DFT-r2SCAN predicts that AgSmO2 [R-3m] has a cell volume per atom of 17.8 A^3/atom.
r2SCAN+rVV10 predicts that the In2Pd3Sr (30-31) surface [P6/mmm] has a work function of 3.80 eV.